Computed values

formula	case	theory	remark	result
amorphous SiO2 film surface with an areal OH density of 4.1/nm²	reaction O-H* + MoO2Br2 → O-MoO2Br* + HBr at a full inhibitor layer of (dimethylamino)trimethylsilane (bound by SiMe3(NMe2) + H* → SiC3H9* + C2H7N; 2.8 per nm²), less one molecule per cell,, 10 Pa gas pressure, 1.45 nm² cell	transition-state theory on ωB97M-V//r2SCAN+rVV10	not checked against measurements; one patch of a glass that a learned potential made; the slab has a lower form; with estimated vibrations	activation energy of the reaction from the adsorbed state, from the local Arrhenius slope at 400 °C 0.76 eV; base-10 logarithm of the unimolecular rate constant from the adsorbed state in s⁻¹ at 400 °C 7.0; lg(k_rev/s⁻¹), T = 400 °C 8.2; kB T² d ln k_des/dT for the gaseous product at 400 °C 0.25 eV; base-10 logarithm of the product desorption rate constant in s⁻¹ at 400 °C 12.8; decadic logarithm of the reaction probability per incident molecule at 400 °C -6.8
β-Si3N4(0001) with mixed OH/NH termination (6.0 and 6.0 groups per nm², respectively)	reaction C4H12NSi* + H2O → C4H13NOSi + H* at a full inhibitor layer of bis(dimethylamino)dimethylsilane (bound by SiMe2(NMe2)2 + H* → SiC4H12N* + C2H7N; 2.0 per nm²), 10 Pa gas pressure, 1.50 nm² cell	transition-state theory on r2SCAN+rVV10	this method missed its lab check on layers' densities and losses; the slab has a lower form	activation energy of the reaction from the adsorbed state, from the local Arrhenius slope at 250 °C 1.36 eV; log10 of the prefactor of the reaction from the adsorbed state in s⁻¹ at 250 °C 11.8; base-10 logarithm of the unimolecular rate constant from the adsorbed state in s⁻¹ at 250 °C -1.3; lg(k_rev/s⁻¹), T = 250 °C -2.0; kB T² d ln k_des/dT for the gaseous product at 250 °C 0.89 eV; log10 of the frequency factor for desorption of the gaseous product in s⁻¹ at 250 °C 18.0